Compound & Symmetry & Functional & Energy of formation [eV/atom] \\
\hline
MgO48Sn16Sr15 & #121 & HSE06 hybrid DFT & -2.25 \\
CdCu4S8Sn2Zn & #111 & r2SCAN meta-GGA & -0.55 \\
spinel CdSe4Y2 & #227 & HSE06 hybrid DFT & -1.75 \\
GePdSb & #61 & r2SCAN+rVV10 & -0.30 \\
N2Ti4Zr & #166 & r2SCAN meta-GGA & -1.16 \\
Al8LiMn2 & #55 & r2SCAN meta-GGA & -0.10 \\
BiSb2Se2 & #12 & r2SCAN+D4 & -0.17 \\
Lu2CH2 & #164 & r2SCAN meta-GGA & -0.72 \\